[r²SCAN+rVV10 with HSE06 band edges] Os(0001) deposited on Y2SiO5(11-1) (remark: this method failed a lab check: a barrier's change between two metals on one substrate): Ec − EF at the interface = 3.11 eV, EF − Ev at the interface = 3.45 eV
[r²SCAN with HSE06 band edges] Lu5Si3 on an AlN(0001) substrate (remark: this method failed its lab check): Ec − EF at the interface = 1.91 eV, EF − Ev at the interface = 3.70 eV
[r²SCAN with hybrid band edges] GaN/Y0.8Zr0.2O0.97N0.42 interface (remark: a learned potential made the glass; this method failed a lab check: barrier for electrons): barrier height for electrons going from GaN to Y0.8Zr0.2O0.97N0.42 = 1.024 eV
[r²SCAN with HSE06 band edges] TiN on an AlGaAs2(001) substrate (remark: this method failed a lab check: a barrier's change between two contacts on one III–V crystal; this method failed a lab check: a barrier's change between two nitrides or other such compounds on Si or Ge): Ec − EF at the interface = 1.10 eV, EF − Ev at the interface = 0.64 eV
[r²SCAN+rVV10 with HSE06 band edges] Fe(110)/YTaO4(010) interface: Ec − EF at the interface = 1.19 eV
[r²SCAN with HSE06 band edges] BeCo on a Ge(001) substrate (remark: this method failed its lab check): Ec − EF at the interface = 0.61 eV, EF − Ev at the interface = 0.04 eV
[r²SCAN with HSE06 band edges] Zn on an InAlAs2(001) substrate (remark: this method failed a lab check: a barrier's change between two contacts on one III–V crystal; this method failed a lab check: a barrier's change between two nitrides or other such compounds on Si or Ge): Ec − EF at the interface = 0.55 eV, EF − Ev at the interface = 0.81 eV
[r²SCAN+rVV10 with HSE06 band edges] Ga(010)/YTaO4(010) interface: Ec − EF at the interface = 0.98 eV